Simulation summary

According to PBEsol (partly with r2SCAN force constants) + T-matrix and Boltzmann transport, V on C's site in 4H-SiC (P63mc) (4H polytype, quasi-cubic (k) C site, neutral, 3 unpaired electrons, V relaxed off the site, like an interstitial beside a vacancy, 1e20 defects/cm³) (remark: the same calculation in r2SCAN missed its lab check; leaves out scattering by the defect's spin or reorientation; from a small supercell, whose images affect the defect strongly) has an in-plane (⊥ c) lattice thermal conductivity at 300 K of 158 W/m-K and a lattice thermal conductivity along the c axis at 300 K of 150 W/m-K.